Formula  Space group  Theory  Result
InPS3  Immm  rSCAN  50th-percentile optical transition energy 5.197 eV
TaRu7  Fm-3m  optB86b-vdW  DOS within ~0.2 eV of EF 0.942 states/eV per atom